orthorhombic MgCdZn₂O₄ [Imm2] by HSE06+D3(BJ) (remark: doubtful: the cells may differ in a second way, such as a distortion that only some of them made, so their differences needn't come from the stated change) → theoretical energy band gap 1.99 eV
rock-salt YN [Fm3̄m] by RPBE → theoretical energy band gap 0.26 eV [measured: band gap 1.5 eV]